Computed values

crystal & space group & system & functional & incompressibility [GPa] & lab value \\
\hline
orthorhombic TlLaHf$_{2}$S$_{6}$ & Pmn2$_{1}$, no. 31 & - & r2SCAN+rVV10 & 82 & - \\
chalcopyrite silver indium telluride & - & - & r2SCAN+rVV10 & 45 & bulk modulus 29.6 GPa (chalcopyrite) \\
Au6 Dy1 In1 & Pmm2, orthorhombic & spin polarization neglected & DFT (PBE) & 107 & - \\
orthorhombic Ca$_{2}$AuZnGe$_{2}$ & Pmc2$_{1}$, no. 26 & - & r2SCAN meta-GGA & 68 & - \\
tetragonal Y$_{2}$SbO$_{2}$ & I4/mmm, no. 139 & - & r2SCAN meta-GGA & 80 & - \\
orthorhombic Tl$_{2}$PbO$_{2}$ & Pnma, no. 62 & - & r2SCAN+rVV10 & 27 & - \\
trigonal MgAgAu & P-3m1, no. 164 & - & r2SCAN meta-GGA & 91 & - \\
orthorhombic CaGe & Cmcm, no. 63 & - & r2SCAN meta-GGA & 52 & - \\
trigonal Li$_{3}$ScBi$_{2}$ & P-3m1, no. 164 & - & r2SCAN meta-GGA & 43 & - \\
trigonal Mo$_{3}$Ru$_{3}$H$_{5}$ & P3m1, no. 156 & - & r2SCAN meta-GGA & 292 & - \\
orthorhombic CaPtPb & Pnma, no. 62 & - & r2SCAN meta-GGA & 75 & - \\
CaInGa & P63/mmc & no spin & r2SCAN meta-GGA & 40 & - \\
monoclinic Gd$_{2}$ZnGeO$_{6}$ & P2$_{1}$/c, no. 14 & - & r2SCAN meta-GGA & 184 & - \\
monoclinic HoScO$_{2}$Cl$_{2}$ & P2$_{1}$/m, no. 11 & - & r2SCAN+rVV10 & 47 & - \\
ScZrS2 & P63/mmc & no spin & r2SCAN meta-GGA & 125 & - \\
TaV4SnC3 & Pmn21 & - & DFT (PBE) & 197 & - \\
SrB2O4 & C2/c & - & r2SCAN meta-GGA & 75 & - \\
monoclinic HoS$_{2}$ & P2$_{1}$/c, no. 14 & - & DFT (PBE) & 83 & - \\
rhombohedral bismuth indate & R-3, no. 148 & - & r2SCAN+rVV10 & 59 & - \\
LiOCN & Cm & - & r2SCAN+rVV10 & 41 & - \\
hexagonal V$_{2}$CrB$_{2}$P$_{2}$ & P6$_{3}$/mmc, no. 194 & - & r2SCAN meta-GGA & 235 & - \\
cubic ReBe$_{2}$ & Fd-3m, no. 227 & - & DFT (PBE) & 244 & - \\
cubic sodium arsenide & Fm-3m, no. 225 & - & r2SCAN meta-GGA & 27 & Na3As (α, P63/mmc): bulk modulus 24.5 GPa \\
ScHf4Ga4Sb & Pmmn & - & r2SCAN meta-GGA & 108 & - \\